First-principles data

Task: estimate the r2SCAN result for NaSbN<sub>2</sub> (R-3m).
Answer: formation energy 0.0 eV/atom

Task: estimate the r2SCAN result for Na<sub>3</sub>TaSeS<sub>3</sub> (R3m).
Answer: formation energy -1.3 eV/atom

Task: estimate the r2SCAN+rVV10 result for tetragonal yttrium disilicide.
Answer: formation energy -0.6 eV/atom

Task: estimate the r2SCAN result for Lu<sub>5</sub>HfCu<sub>6</sub>Si<sub>6</sub> (P-31m) (no spin).
Answer: formation energy -0.7 eV/atom

Task: estimate the r2SCAN result for La<sub>3</sub>Lu (Pm-3m).
Answer: formation energy 0.0 eV/atom

Task: estimate the r2SCAN result for CaCuPb<sub>3</sub> (Pm-3m).
Answer: formation energy 0.0 eV/atom

Task: estimate the r2SCAN result for stillwellite-type LBGO (P3<sub>1</sub>).
Answer: formation energy -2.8 eV/atom

Task: estimate the r2SCAN result for CsAu(OH)<sub>2</sub> (P1).
Answer: formation energy -1.0 eV/atom

Q: What does r2SCAN give for Zr2NbC3 (P-3m1)?
A: The formation energy is -0.9 eV/atom.

Task: estimate the r2SCAN result for SrPdAl (Cmcm).
Answer: formation energy -0.6 eV/atom

Task: estimate the HSE06+D3 result for Cd(NH<sub>3</sub>)I (R-3m).
Answer: formation energy -0.4 eV/atom

Task: estimate the r2SCAN+D4 result for Ti<sub>4</sub>O<sub>2</sub>N<sub>3</sub>F<sub>3</sub> (P1).
Answer: formation energy -2.7 eV/atom